Simulation summary

With r2SCAN+rVV10, we obtain for Ag substituting for Mg in orthorhombic MgGeN2 (Pna21) (1 in 8) a cell spin magnetic moment of 1 μ_B and a largest local spin magnetic moment μ_spin of 0.267 μ_B.
Calculations on the (11-20) surface of SrCa2Zn2Si2 (R-3m) (4.2 Å film) with r2SCAN yield a WF of 2.9 eV.
With PBEsol, we obtain for AgAuCu12Ga2 (Imm2, no. 44) a formation energy per atom of -0.1 eV/atom.
Calculations on the (11-20) AgAu2SrZn2 surface (P-3m1, no. 164) (8.9 Å film) with r2SCAN yield a WF of 3.7 eV.
With r2SCAN, we obtain for Hf4N2TiZr (C2/m, no. 12) a theoretical electronic band gap of 0.0 eV.
Calculations on the neutral Mg self-interstitial (Mg(i)) in Ca5Mg (P-62m, no. 189) (36-atom cell) with HSEsol yield a D(E) averaged from about 0.4 eV below to about 0.4 eV above EF of 0.833 states/eV per atom.
With PBEsol, we obtain for the (11-20) CMo2 surface (R-3m, no. 166) (5.9 Å film) a D(E) averaged from about 0.2 eV below to about 0.2 eV above EF of 0.883 states/eV per atom.
Calculations on a neutral Cd vacancy (V(Cd)) in CdPbSe2 (R3m, no. 160) (28-atom cell, from the pure elements) with HSE06 (remark: doubtful: it includes the strain energy of another functional's geometry) yield a defect formation energy of 3.5 eV.